A C atom (in a molecule with no bond to the surface; bonded to H, N and C; one of 2 alike) of intact adsorbed pyrrole on amorphous SiO2 bearing 4.1 OH groups per square nanometer (areal coverage of 0.69 per square nanometer) was studied in r2SCAN ΔSCF on r2SCAN+rVV10 geometries (remark: not checked against measurements; one small patch, and a learned potential made the glass; the surface is metastable, as it has a lower form), where its core-level C 1s binding-energy shift (relative to C bonded to H, N and C in gaseous pyrrole) equals 0.09 eV, its initial-state part of the C 1s shift (relative to C bonded to H, N and C in gaseous pyrrole) equals 0.86 eV and its final-state (screening) part of the C 1s shift (relative to C bonded to H, N and C in gaseous pyrrole) equals -0.77 eV.